DFT results

ordered Ge1.5Si1.5N4 (Imm2, #44); DFT-PBE; ΔHf: -0.4 eV per atom
WReS2Te2 (P3m1, #156); rVV10; ΔHf: -0.2 eV per atom
SnGe3Si2N8 (Pm, #6); SevenNet-0 (machine-learned potential); ΔHf: -0.4 eV per atom
GeSi7 (Cm), started as P1; DFT-PBEsol; ΔHf: 0.0 eV per atom
PtCuGe2 (Pnnm, #58); DFT-PBEsol; ΔHf: -0.3 eV per atom
GeSi2C2Sn (P3m1); PET-OMat-S (machine-learned potential) (remark: doubtful: it includes the strain energy of another functional's geometry); ΔHf: 0.1 eV per atom
ZrFeC4 (I4/mmm); DFT-PBE; ΔHf: 0.7 eV per atom
In2AlGaSe6 (Cm); DFT-PBE; ΔHf: -0.5 eV per atom